{"formula": "Hf", "sg": "P63/mmc", "case": "Cu on Hf's site", "xc": "RPBE on r2SCAN geometries", "remark": "not checked against measurements", "dissolution energy of Cu, referenced to bulk Cu [eV]": 0.51}
{"formula": "fluorosilicate glass (SiOF) with 7% F (modelled as Si36F8O68)", "case": "one NO molecule, at one cell's bottleneck, in a ring of 8 Si and 8 O atoms, centred 2.41 Å from the nearest atom of the undisturbed glass, closest contact N to O 2.66 Å, at the transition state", "xc": "r2SCAN+rVV10", "remark": "the glass is a bond-switching model; the search can miss sites where the gas takes an electron or reacts", "Bader charge q_mol of the molecule [e]": -0.04, "on-molecule spin as a fraction of the free-molecule spin (S/S_free)": 0.99, "molecular bond length [angstrom]": 1.170, "displacement of the most displaced atom of the amorphous host [angstrom]": 0.27, "energy cost of deforming the glass [eV]": 0.13}
{"formula": "aqueous half-reaction [Ir(NH3)5(H2O)]⁴⁺ + e⁻ ⇌ [Ir(NH3)5(H2O)]³⁺", "xc": "r2SCAN-D4/SMD//B3LYP-D4 with 12 explicit outer waters", "remark": "the method's mean absolute error on like measurements is 0.30 V", "standard reduction potential on the SHE scale [V]": 1.91}
{"formula": "aqueous cleavage of the Si-C bond of Si(OH)3-CH2NH2 (a cluster model of a low-k film, as made or after a plasma) by F⁻", "case": "3 extra explicit H2O, [etchant] = 1 M, associative pathway", "xc": "ωB97M-V/C-PCM//B3LYP-D4", "remark": "this method missed its lab check", "Gibbs free energy barrier at 25 °C (largest rise from the reactants or any preceding minimum) [kJ mol⁻¹]": 106.3, "base-10 logarithm of the per-bond Eyring rate in s⁻¹ at 25 °C and an etchant concentration of 1 mol L⁻¹": -5.8}